DFT results

r2SCAN molecular dynamics predicts that the recoil ejection of O from the surface of bare non-crystalline InGaZnO<sub>4</sub> (kick along the outward normal to the O atom, which has 1 O-Zn and 2 O-Ga bonds to the surface and lies 0.90 Å below the highest atom, 1.16 nm² cell at 0 K) (remark: not checked against measurements; a learned potential made the glass) has an outward kinetic energy of the emitted oxygen atom far from the surface, estimated for a recoil of 8.014 eV of 0.23 eV and an outward kinetic energy of the emitted oxygen atom far from the surface, estimated for a recoil of 10.58 eV of 2.96 eV.